DFT results

- MgSc2O4 (space group I4/mmm), on the lattice of MgY2O4: rSCAN hole effective mass (harmonic mean over directions) 1.193 m0
- SnSiO4 (space group P21), +1% biaxial strain in the (010) plane, other dimensions held: DFT (PBEsol) (remark: doubtful) hole effective mass (harmonic mean over directions) 4.687 m0
- NaH4GaO4 (space group P2/m): PBE+D3 (remark: doubtful) hole effective mass (harmonic mean over directions) 1.515 m0
- Y2ScAlO6 (space group P-6m2): DFT (PBEsol) hole effective mass (harmonic mean over directions) 1.397 m0, G_VRH 76.71 GPa, E_Hill 200.2 GPa, elastic modulus C11 259.6 GPa, elastic modulus C12 131.9 GPa
- ZnGeO2 (space group P4/nmm): DFT (LDA) (remark: doubtful) hole effective mass (harmonic mean over directions) 0.908 m0
- NaLi3H8N4 (space group C2), at 1.5 GPa: DFT (PBE) (remark: doubtful) hole effective mass (harmonic mean over directions) 3.120 m0
- PbBiFeTiO6 (space group Imm2), +3% biaxial strain in the (001) plane, other dimensions held: DFT (PBEsol) (remark: doubtful) hole effective mass (harmonic mean over directions) 3.106 m0
- ScInN2 (space group C2/m), +4.5% biaxial strain in the (001) plane: DFT (PBEsol) hole effective mass (harmonic mean over directions) 0.537 m0, strain energy E_s 42.96 meV/atom, average in-plane normal stress (+ tensile, − compressive) 11.52 GPa
- Ge2PBr, freestanding sheet, +1% biaxial strain in its plane: DFT (LDA) (remark: doubtful) hole effective mass (harmonic mean over directions) 0.276 m0
- Sn3GeSi2N8 (space group Pm), -1% biaxial strain in the (001) plane: DFT (PBE) (remark: doubtful) hole effective mass (harmonic mean over directions) 1.862 m0
- CdZn3SeTe3 (space group Pmm2): RPBE hole effective mass (harmonic mean over directions) 0.178 m0, G_VRH 18.01 GPa, E_Hill 46.77 GPa, ν_VRH 0.298, polycrystalline longitudinal sound velocity 3.536 km s⁻¹
- InAlO3 (space group R-3): WC hole effective mass (harmonic mean over directions) 1.871 m0
- lutetium fluoride (LuF3) (space group P-3m1), -1.2% biaxial strain in the (0001) plane: DFT (PBE) (remark: doubtful) hole effective mass (harmonic mean over directions) 2.485 m0
- YTlOSe (space group Pmm2), +1.6% biaxial strain in the (010) plane, other dimensions held: DFT (PBEsol) (remark: doubtful) hole effective mass (harmonic mean over directions) 0.579 m0
- α-Si3N4 (space group P31c), -1.2% uniaxial strain along [0001]: DFT (PBE) (remark: doubtful) hole effective mass (harmonic mean over directions) 1.357 m0
- B2NP (space group P3m1): GFN1-xTB (tight binding) hole effective mass (harmonic mean over directions) 0.366 m0, G_VRH 174.3 GPa, E_Hill 412.8 GPa, elastic modulus C11 435.3 GPa, elastic modulus C12 85.23 GPa
- Ga2Al4As3Sb3 (space group Cm), +1.5% biaxial strain in the (100) plane, other dimensions held: DFT (PBEsol) (remark: doubtful: the gap is so narrow that the bands may be inverted) hole effective mass (harmonic mean over directions) 0.106 m0
- SnGeSi2O8 (space group Imm2): DFT (PBEsol) hole effective mass (harmonic mean over directions) 1.316 m0, G_VRH 128.7 GPa, E_Hill 327.1 GPa, ν_VRH 0.270, polycrystalline longitudinal sound velocity 8.573 km s⁻¹
- cesium lead triiodide (CsPbI3) (space group I4/mcm), +3.6% uniaxial strain along [100]: DFT (PBEsol) hole effective mass (harmonic mean over directions) 0.187 m0, strain energy E_s 1.823 meV/atom, σ_uniaxial (tensile > 0) 0.363 GPa
- lead scandium tantalate (Pb2ScTaO6) (space group P4/mmm): DFT (PBEsol) (remark: doubtful) hole effective mass (harmonic mean over directions) 0.471 m0
- In3GaSe2S2 (space group P3m1), +3% biaxial strain in the (0001) plane: DFT (LDA) (remark: doubtful: the gap is so narrow that the bands may be inverted) hole effective mass (harmonic mean over directions) 0.223 m0
- GeSi11 (space group P3m1): DFT (PBEsol) hole effective mass (harmonic mean over directions) 0.209 m0, G_VRH 60.81 GPa, E_Hill 149.4 GPa, elastic modulus C11 180.3 GPa, elastic modulus C12 52.12 GPa
- Sn2CO6 (space group C2): DFT (r2SCAN) (remark: doubtful) hole effective mass (harmonic mean over directions) 3.900 m0
- Li2TaNbO6 (space group R3), +2.4% biaxial strain in the (0001) plane: AM05 (remark: doubtful) hole effective mass (harmonic mean over directions) 2.190 m0
- Cd4SeTe3 (space group P3m1), -2% biaxial strain in the (0001) plane: PW91 (remark: doubtful: the gap is so narrow that the bands may be inverted) hole effective mass (harmonic mean over directions) 0.127 m0
- Y2GeSiO7 (space group Cm), -1.5% uniaxial strain along [001]: DFT (LDA) (remark: doubtful) hole effective mass (harmonic mean over directions) 2.460 m0
- Tl2As2HfS6 (space group P-3): optB88-vdW hole effective mass (harmonic mean over directions) 0.582 m0
- CSi9 (space group I-4): DFT (LDA) hole effective mass (harmonic mean over directions) 0.362 m0
- calcite-type GaBO3 (space group R-3c), +3% biaxial strain in the (0001) plane: DFT (r2SCAN) (remark: doubtful) hole effective mass (harmonic mean over directions) 1.478 m0
- B2 cesium hydride, +1.5% shear strain between [110] and [001]: revPBE hole effective mass (harmonic mean over directions) 0.538 m0
- W2MoO9 (space group Cmmm), -4.5% biaxial strain in the (010) plane: DFT (PBEsol) (remark: doubtful: the gap is so narrow that the bands may be inverted) hole effective mass (harmonic mean over directions) 1.805 m0
- 21R-silicon carbide: PBE+D3(BJ) hole effective mass (harmonic mean over directions) 0.635 m0 [observed: SiC (6H, P63mc): hole mass 1 m_e (p-type, Hall measurements)]